Calculated properties

crystal & space group & case & functional & remark & work function φ [eV] \\
\hline
tetragonal Mo1 Nb2 Zr1(110) slab & P4/mmm & 4.6 Å thick layer & HSE03 & - & 4.28 \\
monoclinic Ir1 O4 Rb4(010) slab & C2/m & 9.7 Å thick layer & DFT-LDA & - & 2.81 \\
tetragonal Co2 Mo1 Ti3(101) slab & P4/mmm & 11.4 Å thick layer & r2SCAN meta-GGA & - & 4.12 \\
Mo1 Ni1 Ru2 & - & (100)-oriented slab, ~8 Å thick ({11-20} of the parent hexagonal lattice), outermost Ni replaced by Pt & DFT (PBEsol) & - & 4.68 \\
cubic Al1 V3(110) slab & Fm-3m & 4.2 Å thick layer & MS-PBEl & - & 4.29 \\
tetragonal Ga2 O1 Y4(100) slab & I4/mmm & 4.5 Å thick layer & DFT (PBEsol) & doubtful: the cells may differ in a second way, such as a distortion that only some of them made, so their differences needn't come from the stated change & 2.72 \\
tetragonal Co1 Fe1 Hf1 Si2(100) slab & I-4m2 & 5.6 Å thick layer & DFT (PBEsol) & - & 4.69 \\
Hf1 S3 Se3 Zr2 & - & Cl_S in a sheet, 1-in-12 replacement & r2SCAN meta-GGA & doubtful & 4.97 \\
hexagonal In3 Ir2 Sc3(10-10) slab & P-62m & 12.8 Å thick layer & r2SCAN meta-GGA & - & 3.52 \\
LaRhPtAl2 & P4/nmm & (100) surface, 4.3 Å film & r2SCAN meta-GGA & - & 2.66 \\
Ru2NiCu5 & P3m1 & (11-20) surface, 5.1 Å film & r2SCAN meta-GGA & - & 4.43 \\
orthorhombic Bi1 In1(010) slab & Pmmn & 11.3 Å thick layer & HSE06 hybrid DFT & - & 4.05 \\
Co5 Ni2 & - & (001)-oriented slab, t_film ≈ 11 Å, surface ∥ parent {210}_cubic, outermost Co → Ru & AM05 & - & 3.98 \\
monoclinic As3 Cu1 Ge2(010) slab & Cc & 17.8 Å thick layer & vdW-DF2 & doubtful & 4.92 \\
SrLa4Se5 & I4/mmm & (110) surface, 12.1 Å film & r2SCAN+rVV10+SOC & - & 2.35 \\
tetragonal In1 Ru1 Sc1 Zr1(110) slab & P4mm & 9.1 Å thick layer & r2SCAN+SOC & - & 4.07 \\